r²SCAN + SOC gives conduction-band electrons in Ca5Ge2N6 (space group C2/c) a Seebeck coefficient α for a doping density of 1e+18/cm³ at 900 K of -499 μV/K, a Seebeck coefficient α for a doping density of 1e+19/cm³ at 900 K of -304 μV/K and a Seebeck coefficient α for a doping density of 1e+20/cm³ at 900 K of -136 μV/K.

r²SCAN + SOC predicts that hole carriers in BiGeF7 (space group P2_1) has a Seebeck coefficient α for a doping density of 1e+18/cm³ at 900 K of 699 μV/K, a Seebeck coefficient α for a doping density of 1e+19/cm³ at 900 K of 501 μV/K, a Seebeck coefficient α for a doping density of 1e+20/cm³ at 900 K of 305 μV/K and a Seebeck coefficient α for a doping density of 1e+21/cm³ at 900 K of 126 μV/K.

r²SCAN + SOC predicts that hole carriers in MgZnGe2O6 (space group C2/c) has a Seebeck coefficient α for a doping density of 1e+18/cm³ at 900 K of 867 μV/K, a Seebeck coefficient α for a doping density of 1e+19/cm³ at 900 K of 669 μV/K, a Seebeck coefficient α for a doping density of 1e+20/cm³ at 900 K of 471 μV/K and a Seebeck coefficient α for a doping density of 1e+21/cm³ at 900 K of 272 μV/K.

r²SCAN + SOC gives hole carriers in SrO3 (space group Aea2) a Seebeck coefficient α for a doping density of 1e+18/cm³ at 900 K of 741 μV/K, a Seebeck coefficient α for a doping density of 1e+19/cm³ at 900 K of 543 μV/K, a Seebeck coefficient α for a doping density of 1e+20/cm³ at 900 K of 346 μV/K and a Seebeck coefficient α for a doping density of 1e+21/cm³ at 900 K of 163 μV/K.

r²SCAN + SOC predicts that hole carriers in Hf3SiO8 (space group I-42m) has a Seebeck coefficient α for a doping density of 1e+18/cm³ at 900 K of 858 μV/K, a Seebeck coefficient α for a doping density of 1e+19/cm³ at 900 K of 659 μV/K, a Seebeck coefficient α for a doping density of 1e+20/cm³ at 900 K of 461 μV/K and a Seebeck coefficient α for a doping density of 1e+21/cm³ at 900 K of 264 μV/K.

HSE06 + SOC predicts that conduction-band electrons in Hf2ZrPt4Sb4 (space group I-42m) has a Seebeck coefficient α for a doping density of 1e+18/cm³ at 900 K of -711 μV/K, a Seebeck coefficient α for a doping density of 1e+19/cm³ at 900 K of -516 μV/K, a Seebeck coefficient α for a doping density of 1e+20/cm³ at 900 K of -326 μV/K and a Seebeck coefficient α for a doping density of 1e+21/cm³ at 900 K of -157 μV/K.

r²SCAN + SOC gives holes in SrCa4O5 (space group C2/m) a Seebeck coefficient α for a doping density of 1e+18/cm³ at 900 K of 820 μV/K, a Seebeck coefficient α for a doping density of 1e+19/cm³ at 900 K of 622 μV/K, a Seebeck coefficient α for a doping density of 1e+20/cm³ at 900 K of 425 μV/K and a Seebeck coefficient α for a doping density of 1e+21/cm³ at 900 K of 234 μV/K.

r²SCAN + SOC predicts that hole carriers in LaAlTeO6 (space group P-31c) has a Seebeck coefficient α for a doping density of 1e+18/cm³ at 900 K of 873 μV/K, a Seebeck coefficient α for a doping density of 1e+19/cm³ at 900 K of 675 μV/K, a Seebeck coefficient α for a doping density of 1e+20/cm³ at 900 K of 477 μV/K and a Seebeck coefficient α for a doping density of 1e+21/cm³ at 900 K of 279 μV/K.

HSE06 + SOC predicts that hole carriers in K3Ta(O2)4 (space group I-42m) (remark: The holes are so heavy that they may hop rather than move in bands, which the calculation assumes) has a Seebeck coefficient α for a doping density of 1e+18/cm³ at 900 K of 829 μV/K, a Seebeck coefficient α for a doping density of 1e+19/cm³ at 900 K of 630 μV/K, a Seebeck coefficient α for a doping density of 1e+20/cm³ at 900 K of 432 μV/K and a Seebeck coefficient α for a doping density of 1e+21/cm³ at 900 K of 233 μV/K.

HSE06 + SOC gives conduction-band electrons in barylite-1O (BaBe2Si2O7) a Seebeck coefficient α for a doping density of 1e+18/cm³ at 900 K of -532 μV/K, a Seebeck coefficient α for a doping density of 1e+19/cm³ at 900 K of -336 μV/K and a Seebeck coefficient α for a doping density of 1e+20/cm³ at 900 K of -154 μV/K.

HSE06 + SOC gives hole carriers in chalcopyrite CdSiAs2 a Seebeck coefficient α for a doping density of 1e+18/cm³ at 900 K of 638 μV/K, a Seebeck coefficient α for a doping density of 1e+19/cm³ at 900 K of 442 μV/K, a Seebeck coefficient α for a doping density of 1e+20/cm³ at 900 K of 265 μV/K and a Seebeck coefficient α for a doping density of 1e+21/cm³ at 900 K of 126 μV/K.

HSE06 + SOC gives hole carriers in AgInTe2 (space group Pna2_1) a Seebeck coefficient α for a doping density of 1e+18/cm³ at 900 K of 561 μV/K, a Seebeck coefficient α for a doping density of 1e+19/cm³ at 900 K of 406 μV/K, a Seebeck coefficient α for a doping density of 1e+20/cm³ at 900 K of 218 μV/K and a Seebeck coefficient α for a doping density of 1e+21/cm³ at 900 K of 69 μV/K.

HSE06 + SOC predicts that hole carriers in ordered SrSe0.8S0.2 (space group I4/mmm) has a Seebeck coefficient α for a doping density of 1e+18/cm³ at 900 K of 644 μV/K, a Seebeck coefficient α for a doping density of 1e+19/cm³ at 900 K of 446 μV/K, a Seebeck coefficient α for a doping density of 1e+20/cm³ at 900 K of 255 μV/K and a Seebeck coefficient α for a doping density of 1e+21/cm³ at 900 K of 111 μV/K.

HSE06 + SOC predicts that conduction-band electrons in Rh2O3(II)-type Al2O3 has a Seebeck coefficient α for a doping density of 1e+18/cm³ at 900 K of -509 μV/K, a Seebeck coefficient α for a doping density of 1e+19/cm³ at 900 K of -313 μV/K and a Seebeck coefficient α for a doping density of 1e+20/cm³ at 900 K of -136 μV/K.

r²SCAN + SOC gives conduction-band electrons in In(NH3)(NH2)F2 (space group P2_1/c) a Seebeck coefficient α for a doping density of 1e+18/cm³ at 900 K of -533 μV/K, a Seebeck coefficient α for a doping density of 1e+19/cm³ at 900 K of -336 μV/K and a Seebeck coefficient α for a doping density of 1e+20/cm³ at 900 K of -155 μV/K.

HSE06 + SOC predicts that conduction-band electrons in Ag2HgSiSe4 (space group I-42m) has a Seebeck coefficient α for a doping density of 1e+18/cm³ at 900 K of -374 μV/K, a Seebeck coefficient α for a doping density of 1e+19/cm³ at 900 K of -195 μV/K and a Seebeck coefficient α for a doping density of 1e+20/cm³ at 900 K of -86 μV/K.

HSE06 + SOC gives conduction-band electrons in Ca2MgMoN4 (space group Pmn2_1) a Seebeck coefficient α for a doping density of 1e+18/cm³ at 900 K of -769 μV/K, a Seebeck coefficient α for a doping density of 1e+19/cm³ at 900 K of -571 μV/K, a Seebeck coefficient α for a doping density of 1e+20/cm³ at 900 K of -373 μV/K and a Seebeck coefficient α for a doping density of 1e+21/cm³ at 900 K of -179 μV/K.

HSE06 + SOC gives conduction-band electrons in Li2MgSi (space group P-43m) a Seebeck coefficient α for a doping density of 1e+18/cm³ at 900 K of 85 μV/K, a Seebeck coefficient α for a doping density of 1e+19/cm³ at 900 K of -84 μV/K, a Seebeck coefficient α for a doping density of 1e+20/cm³ at 900 K of -235 μV/K and a Seebeck coefficient α for a doping density of 1e+21/cm³ at 900 K of -91 μV/K.

HSE06 + SOC gives conduction-band electrons in ZrTe5 (space group Cm) a Seebeck coefficient α for a doping density of 1e+18/cm³ at 900 K of 11 μV/K, a Seebeck coefficient α for a doping density of 1e+19/cm³ at 900 K of -129 μV/K, a Seebeck coefficient α for a doping density of 1e+20/cm³ at 900 K of -242 μV/K and a Seebeck coefficient α for a doping density of 1e+21/cm³ at 900 K of -104 μV/K.

r²SCAN + SOC gives holes in orthorhombic KCdF3 (space group Pnma) a Seebeck coefficient α for a doping density of 1e+18/cm³ at 900 K of 804 μV/K, a Seebeck coefficient α for a doping density of 1e+19/cm³ at 900 K of 606 μV/K, a Seebeck coefficient α for a doping density of 1e+20/cm³ at 900 K of 407 μV/K and a Seebeck coefficient α for a doping density of 1e+21/cm³ at 900 K of 208 μV/K.

r²SCAN + SOC predicts that conduction-band electrons in Ba6Mg7F26 (space group Immm) has a Seebeck coefficient α for a doping density of 1e+18/cm³ at 900 K of -550 μV/K, a Seebeck coefficient α for a doping density of 1e+19/cm³ at 900 K of -353 μV/K and a Seebeck coefficient α for a doping density of 1e+20/cm³ at 900 K of -166 μV/K.

r²SCAN + SOC gives conduction-band electrons in Pd(NO3)2 (space group P2_1/c) (remark: The electrons are so heavy that they may hop rather than move in bands, which the calculation assumes) a Seebeck coefficient α for a doping density of 1e+18/cm³ at 900 K of -842 μV/K, a Seebeck coefficient α for a doping density of 1e+19/cm³ at 900 K of -649 μV/K, a Seebeck coefficient α for a doping density of 1e+20/cm³ at 900 K of -450 μV/K and a Seebeck coefficient α for a doping density of 1e+21/cm³ at 900 K of -249 μV/K.

r²SCAN + SOC gives holes in ZnZrO3 (space group R-3c) a Seebeck coefficient α for a doping density of 1e+18/cm³ at 900 K of 861 μV/K, a Seebeck coefficient α for a doping density of 1e+19/cm³ at 900 K of 663 μV/K, a Seebeck coefficient α for a doping density of 1e+20/cm³ at 900 K of 465 μV/K and a Seebeck coefficient α for a doping density of 1e+21/cm³ at 900 K of 272 μV/K.

r²SCAN + SOC gives hole carriers in orthorhombic LaBO3 a Seebeck coefficient α for a doping density of 1e+18/cm³ at 900 K of 801 μV/K, a Seebeck coefficient α for a doping density of 1e+19/cm³ at 900 K of 603 μV/K, a Seebeck coefficient α for a doping density of 1e+20/cm³ at 900 K of 404 μV/K and a Seebeck coefficient α for a doping density of 1e+21/cm³ at 900 K of 206 μV/K.

HSE06 + SOC gives conduction-band electrons in CuInZrS3 (space group Cmcm) a Seebeck coefficient α for a doping density of 1e+18/cm³ at 900 K of -674 μV/K, a Seebeck coefficient α for a doping density of 1e+19/cm³ at 900 K of -524 μV/K, a Seebeck coefficient α for a doping density of 1e+20/cm³ at 900 K of -327 μV/K and a Seebeck coefficient α for a doping density of 1e+21/cm³ at 900 K of -138 μV/K.

r²SCAN + SOC gives conduction-band electrons in C7H7LaN2O8 (space group P-1) (remark: The electrons are so heavy that they may hop rather than move in bands, which the calculation assumes) a Seebeck coefficient α for a doping density of 1e+18/cm³ at 900 K of -739 μV/K, a Seebeck coefficient α for a doping density of 1e+19/cm³ at 900 K of -540 μV/K, a Seebeck coefficient α for a doping density of 1e+20/cm³ at 900 K of -341 μV/K and a Seebeck coefficient α for a doping density of 1e+21/cm³ at 900 K of -132 μV/K.

r²SCAN + SOC predicts that hole carriers in YAG (Y3Al5O12) has a Seebeck coefficient α for a doping density of 1e+18/cm³ at 900 K of 829 μV/K, a Seebeck coefficient α for a doping density of 1e+19/cm³ at 900 K of 631 μV/K, a Seebeck coefficient α for a doping density of 1e+20/cm³ at 900 K of 433 μV/K and a Seebeck coefficient α for a doping density of 1e+21/cm³ at 900 K of 238 μV/K.

HSE06 + SOC gives conduction-band electrons in Cs2LiAsO4 (space group Cmc2_1) a Seebeck coefficient α for a doping density of 1e+18/cm³ at 900 K of -526 μV/K, a Seebeck coefficient α for a doping density of 1e+19/cm³ at 900 K of -330 μV/K and a Seebeck coefficient α for a doping density of 1e+20/cm³ at 900 K of -150 μV/K.

r²SCAN + SOC gives hole carriers in ThAu2Si2 (space group I4/mmm) (remark: The undoped crystal's own electrons and holes change the coefficient by 10 μV/K or more up to 10²¹ per cm³ at 300 K, up to 10²¹ at 600 K and up to 10²¹ at 900 K, and the second set's often at heavier doping and lower temperature too. Those values, of which some even have their sign reversed, hang on the overlap, and on giving electrons and holes the same relaxation time. r2SCAN can close a real gap) a Seebeck coefficient α for a doping density of 1e+18/cm³ at 900 K of 3 μV/K, a Seebeck coefficient α for a doping density of 1e+19/cm³ at 900 K of 3 μV/K, a Seebeck coefficient α for a doping density of 1e+20/cm³ at 900 K of 3 μV/K and a Seebeck coefficient α for a doping density of 1e+21/cm³ at 900 K of 0 μV/K.

r²SCAN + SOC predicts that conduction-band electrons in cubic LiZnSb (remark: The undoped crystal's own electrons and holes change the coefficient by 10 μV/K or more up to 10¹⁸ per cm³ at 900 K, and the second set's often at heavier doping and lower temperature too. Those values hang on the gap, and on giving electrons and holes the same relaxation time. r2SCAN usually makes a gap too narrow. HSE06 gives these bands a gap of 1.17 eV) has a Seebeck coefficient α for a doping density of 1e+18/cm³ at 900 K of -686 μV/K, a Seebeck coefficient α for a doping density of 1e+19/cm³ at 900 K of -536 μV/K, a Seebeck coefficient α for a doping density of 1e+20/cm³ at 900 K of -341 μV/K and a Seebeck coefficient α for a doping density of 1e+21/cm³ at 900 K of -170 μV/K.

r²SCAN + SOC predicts that hole carriers in LuBiO3 (space group C2/c) (remark: The holes are so heavy that they may hop rather than move in bands, which the calculation assumes) has a Seebeck coefficient α for a doping density of 1e+18/cm³ at 900 K of 858 μV/K, a Seebeck coefficient α for a doping density of 1e+19/cm³ at 900 K of 660 μV/K, a Seebeck coefficient α for a doping density of 1e+20/cm³ at 900 K of 461 μV/K and a Seebeck coefficient α for a doping density of 1e+21/cm³ at 900 K of 262 μV/K.

r²SCAN + SOC predicts that conduction-band electrons in MgBeSi2P4 (space group I-4) has a Seebeck coefficient α for a doping density of 1e+18/cm³ at 900 K of -592 μV/K, a Seebeck coefficient α for a doping density of 1e+19/cm³ at 900 K of -398 μV/K, a Seebeck coefficient α for a doping density of 1e+20/cm³ at 900 K of -225 μV/K and a Seebeck coefficient α for a doping density of 1e+21/cm³ at 900 K of -100 μV/K.